DFT results

[HSE06] MoPd3 (space group Pmmn): bulk modulus B = 232 GPa
[PBEsol] NaGeAs (space group P3m1): bulk modulus B = 37 GPa
[SevenNet-0 (machine-learned potential)] CrIn2SbO8 (space group Cmmm): bulk modulus B = 145 GPa
[r²SCAN] Ra2LaAsO6 (space group Fm-3m): bulk modulus B = 136 GPa
[PET-OMAD-S (machine-learned potential)] PdPt3Zn4 (space group P4/mmm): bulk modulus B = 177 GPa
[HSE06] HfRuFe4 (space group F-43m): bulk modulus B = 169 GPa
[PBEsol] TaVAu6 (space group Cmmm): bulk modulus B = 185 GPa
[PBEsol] GaSbAs2 (space group R-3m): bulk modulus B = 78 GPa
[HISS] Ag2AlAsS4 (space group P1): bulk modulus B = 29 GPa
[PBEsol] TiLi2 (space group P6/mmm): bulk modulus B = 38 GPa
[PET-MAD-S 1.6 (machine-learned potential)] IrAg2CuAl4 (space group P3m1): bulk modulus B = 123 GPa
[PET-OMat-S (machine-learned potential)] Hf2TaNbC4 (space group Cmmm): bulk modulus B = 264 GPa
[PBEsol] Hg8S7Se (space group P3m1): bulk modulus B = 59 GPa
[PBEsol] Mg2YCu2 (space group I4/mmm): bulk modulus B = 68 GPa
[PET-OMat-S (machine-learned potential)] WRuIr2 (space group P4/mmm): bulk modulus B = 326 GPa
[PBEsol] Cu2ZnI4 (space group P-42m): bulk modulus B = 28 GPa
[PBEsol] Ca2SnS3 (space group P-3m1): bulk modulus B = 61 GPa
[PBEsol] CaInSeS (space group R3m): bulk modulus B = 53 GPa
[PBEsol] B2CSe (space group I-42d): bulk modulus B = 200 GPa
[HSE06] TiCu3 (space group Fm-3m): bulk modulus B = 140 GPa
[PBEsol] PtCdAg2 (space group P-6m2): bulk modulus B = 137 GPa
[LDA] Sn2TeSe6 (space group C2/m): bulk modulus B = 34 GPa
[HSE12s] LiScAuAl (space group F-43m): bulk modulus B = 98 GPa
[MACE-MPA-0 (machine-learned potential)] La3Y3Zn3Mg2Al (space group Imm2): bulk modulus B = 46 GPa
[PET-OMat-S (machine-learned potential)] Be4CdTe5 (space group I-4m2): bulk modulus B = 50 GPa
[PET-OMat-S (machine-learned potential)] LiZnP (lithium zinc phosphide) (space group P6_3mc): bulk modulus B = 57 GPa
[PET-OMat-S (machine-learned potential)] K3In2Cl5 (space group I4/mmm): bulk modulus B = 16 GPa
[SG4] BaCuAlSi2 (space group I-4m2): bulk modulus B = 81 GPa
[PBEsol] Ir4Sn3Pb5 (space group P-43m): bulk modulus B = 109 GPa
[PBEsol] ZrRhAl5 (space group P4/mmm): bulk modulus B = 120 GPa
[rVV10] Hf3Pt2SSe9 (space group P3m1): bulk modulus B = 39 GPa
[LDA] WTlOI2Br2 (space group C2/m): bulk modulus B = 45 GPa